Calculated properties

N/Mo(100) at a coverage of 7.6 atoms/nm², recoil ejection of Mo from the surface, outward normal kick of 7.991 eV, Mo site with 9 Mo-Mo and 4 Mo-N bonds to the surface, 0.35 Å down from the uppermost atom, 0.79 nm² surface cell at 0 K, one trajectory by r2SCAN molecular dynamics => attractive force drawing Mo back to the surface after 155.66 fs 0.43 eV/Å, attractive force drawing Mo back to the surface after 197.76 fs 0.24 eV/Å